DFT results

When cubic GeO4Si in F-43m (at 5 GPa) is calculated with DFT-r2SCAN, the effective mass of electrons is 0.53 m0.

When MgZnSe2 in P-4m2 is calculated with DFT-PBE, the effective mass of electrons is 0.14 m0.

We ran mBJ on tetragonal BiNbO6Sr2 in I4/m and found that its effective mass of electrons is 0.67 m0.

When GaAl3As3Sb in Cm is calculated with PBE+D3(BJ), the effective mass of electrons is 0.28 m0.

When KLiNb2O6 in C2 (+0.8% biaxial strain in the (001) plane) is calculated with rSCAN (remark: doubtful), the effective mass of electrons is 4.37 m0.

When Y2ScGaN4 in Cm (on the lattice of Y2ScInN4) is calculated with DFT-r2SCAN (remark: doubtful: a control may not isolate what it is meant to, or may not be quite as described), the effective mass of electrons is 0.40 m0.

When tetragonal Cd4Mg3Te8Zn in I-4m2 (at 1 GPa) is calculated with mBJ, the effective mass of electrons is 0.19 m0.

When SiO2 in P6222 (+0.5% uniaxial strain along [1-100]) is calculated with AM05, the effective mass of electrons is 0.53 m0. Measurements on SiO2 (amorphous) find an electron mass of 0.5 m_e (film, tunnelling effective mass, thermally grown thin oxide, Fowler-Nordheim tunnelling).

We ran PBE+D3 on rhombohedral Cl3CsGe in R3m and found that its effective mass of electrons is 0.31 m0.

When cubic CdIn2S4 is calculated with DFT (LDA), the effective mass of electrons is 0.10 m0. Experiment gives it an electron mass of 0.3 m_e (density-of-states, Seebeck effect).

We ran DFT-r2SCAN on a sheet of SnZrTiS6 and found that its effective mass of electrons is 0.53 m0.

We ran DFT-PBEsol on monoclinic B4Li8MgO12Sr in P2/m and found that its effective mass of electrons is 0.58 m0.

When orthorhombic ClCsI2Sn in Pmmm is calculated with RPBE+D3, the effective mass of electrons is 0.73 m0.

We ran DFT-PBEsol on monoclinic MgO6Si2Zn in C2/c (+0.75% shear deformation between [100] and [010]) and found that its effective mass of electrons is 0.45 m0.

When KBiTi2O6 in Fm-3m (at 2 GPa) is calculated with DFT-PBE, the effective mass of electrons is 0.29 m0.

We ran DFT-PBE on trigonal Ag3Br2H in P-3m1 and found that its effective mass of electrons is 0.26 m0.

When rhombohedral CdSSe4Zn4 in R3m is calculated with revPBE+D3(BJ), the effective mass of electrons is 0.10 m0.

When cubic CaO3Zr is calculated with DFT-PBE, the effective mass of electrons is 0.52 m0.

We ran PBE+D3 on elpasolite AlF6K2Na (biaxial ε∥ = +1.5%, (111) plane) and found that its effective mass of electrons is 0.54 m0.

We ran rev-vdW-DF2 on Al7As4Sb3 in R3m (-4.5% biaxial strain in the (0001) plane) (remark: doubtful: the gap is so narrow that the bands may be inverted) and found that its effective mass of electrons is 0.31 m0.

We ran DFT-PBE on a sheet of ScSbSe3 and found that its effective mass of electrons is 0.21 m0.

When monoclinic LiNbO3 in C2/m (uniaxial strain ε = -1.6% along [100]) is calculated with DFT-PBE, the effective mass of electrons is 1.34 m0.

When paraelectric CsH2O4P (biaxial ε∥ = -0.75%, (001) plane) is calculated with DFT-PBE, the effective mass of electrons is 0.48 m0.

We ran PBE+U on trigonal Cu2GaInO4 in P-3m1 and found that its effective mass of electrons is 0.40 m0.